First-principles data

- CdHgSSe in R3m: mBEEF (remark: doubtful: it includes the strain energy of another functional's geometry) formation energy -0.44 eV/atom
- ZnIrMg in Imma: PBEsol formation energy -0.31 eV/atom
- Na2MgH4 in I4/mmm: WC formation energy -0.21 eV/atom
- ZnIr$_{2}$Sc$_{3}$ in P4/mmm: r2SCAN formation energy -0.92 eV/atom
- InB3P2Sb2 in P-4m2: HSE06 formation energy 0.17 eV/atom
- InNaSe$_{2}$ in P$\bar{6}$m2: r2SCAN formation energy -0.63 eV/atom
- ordered Cs$_{2}$PtSTe$_{0.5}$Se$_{0.5}$ in Cm: PBEsol formation energy -0.90 eV/atom
- CaSi$_{3}$Ge in Fmm2: PET-OMat-S (machine-learned potential) formation energy -0.05 eV/atom
- MgTa3B8 in P6/mmm: rev-vdW-DF2 (remark: doubtful: it includes the strain energy of another functional's geometry) formation energy -0.57 eV/atom
- AgCuCaBa in Amm2: WC (remark: doubtful: it includes the strain energy of another functional's geometry) formation energy -0.13 eV/atom
- TiWSi$_{3}$C$_{5}$ in P3m1: SCAN+rVV10 formation energy 0.01 eV/atom
- La$_{3}$Cs$_{3}$Te$_{2}$S$_{4}$ in P1: MACE-MPA-0 (machine-learned potential) formation energy -1.73 eV/atom
- Hf$_{2}$YB$_{6}$ in P6/mmm: LDA (remark: doubtful: it includes the strain energy of another functional's geometry) formation energy -1.00 eV/atom
- Ga$_{2}$Pd$_{2}$Sc in P$\bar{3}$m1: PBEsol formation energy -0.72 eV/atom
- Au$_{5}$Fe in Cmmm: PBEsol formation energy 0.11 eV/atom
- ordered Cs$_{0.25}$K$_{0.25}$Rb$_{0.5}$MgP in I4mm: AM05 formation energy -0.59 eV/atom
- AlGa$_{4}$N$_{3}$Sb$_{2}$ in R3m: PET-MAD-S 1.6 (machine-learned potential) formation energy -0.41 eV/atom
- ordered Mg$_{0.4}$Hg$_{0.2}$Zn$_{0.4}$S in R3m: HSE06 formation energy -1.05 eV/atom
- HfZr4Se10 in P-3m1: HSE06 (remark: doubtful: it includes the strain energy of another functional's geometry) formation energy -1.54 eV/atom
- TiHfC in Fmmm: PBEsol formation energy -0.30 eV/atom
- AlCuSTe in I2$_{1}$2$_{1}$2$_{1}$: r2SCAN formation energy -0.64 eV/atom
- ordered HgSn$_{0.5}$Si$_{0.5}$As$_{2}$ in I$\bar{4}$2m: r2SCAN+SOC formation energy -0.03 eV/atom
- Ga4NPAs2 in Amm2: PBEsol formation energy -0.20 eV/atom
- Nb$_{3}$Si$_{2}$ in P4/mbm: LDA formation energy -0.69 eV/atom
- antiperovskite HgMn$_{3}$N: PET-OMat-S (machine-learned potential) (remark: not the ground state) formation energy -0.14 eV/atom
- ordered Cs$_{0.5}$K$_{0.5}$CuCdS$_{2}$ in Cmm2: r2SCAN formation energy -0.87 eV/atom
- Ti$_{2}$HfN in Cmmm: HSE06 (remark: doubtful: it includes the strain energy of another functional's geometry) formation energy -1.12 eV/atom
- VW$_{5}$N$_{6}$ in P$\bar{6}$m2: BEEF-vdW formation energy -0.20 eV/atom
- HgCdMgTe$_{3}$ in Cm: PET-MAD-S 1.6+D3(BJ) (machine-learned potential) formation energy -0.60 eV/atom
- ZnCa$_{2}$Si in Amm2: PET-MAD-S 1.6 (machine-learned potential) formation energy -0.43 eV/atom
- Cu$_{3}$V$_{2}$ in I4/mmm: MACE-MPA-0 (machine-learned potential) formation energy 0.11 eV/atom
- CuAl$_{2}$ in C2/m: PET-OMat-S (machine-learned potential) formation energy -0.07 eV/atom [measured: CuAl2 (θ, I4/mcm): formation enthalpy -40.2 kJ/mol]